{"formula": "gas-phase oxidative addition WCp2 + HF → WHCp2F", "xc": "ωB97X-D3(BJ)", "interatomic distance of the former F–H bond in the product [Å]": 2.40, "MBO of the broken F–H bond in the product": 0.00, "new W–F bond length in the product [Å]": 2.01, "W-F Mayer BO (bond formed, product)": 0.79, "new W–H bond length in the product [Å]": 1.69, "W-H Mayer BO (bond formed, product)": 0.87}